DFT results

## ordered Zn0.5Mg0.5Se0.5Te0.5 (#156)
GLLB-SC results
electron effective mass m*: 0.14 m_e

## hexagonal GST-147, (0001)-plane biaxial strain: +2.4%, cell clamped out of plane
LDA results
calculated smallest valence-to-conduction band gap at the same k-point: 0.250 eV

## titanium monosilicide (#65)
PBE results
minimum optical phonon frequency ω_min at the Γ point (imaginary modes negative): 130.1 cm^-1

## Al3P2As (#44)
HSE06@PBE results
calculated bandgap energy: 2.15 eV

## AsSI (Pnma), +1% biaxial strain in the (001) plane
r²SCAN+D3(BJ) results
strain-induced change in total energy: 0.776 meV/atom
mean in-plane stress (negative in compression): 0.490 GPa

## H2CdSnO4 (Pm)
MACE-MPA-0 (machine-learned potential) results
bulk modulus K: 96 GPa

## ordered ZrGe0.5Si0.5S (#115), biaxially strained by -0.8% in the (001) plane
PBEsol results
out-of-plane strain normal to (001): 0.478 %

## B2 GaCo, biaxially strained by +3% in the (110) plane
WC results
calculated bandgap energy: 0.00 eV

## Sc2SnTe4 (#166)
rev-vdW-DF2 results
hole effective mass m_h* harmonically averaged over directions: 0.370 m_e

## AlFe2Mo (#139)
SevenNet-l3i5 (machine-learned potential) results
remark: doubtful
E_form: -0.25 eV/atom

## AgTi (#187), at 7.5 GPa
PW91+SOC results
density of states within about 0.2 eV of the Fermi energy: 1.187 states/eV per atom
mean carrier speed at the Fermi energy: 2.783 10⁵ m/s

## SnAsBr (#156)
HSE06 results
calculated bandgap energy: 0.85 eV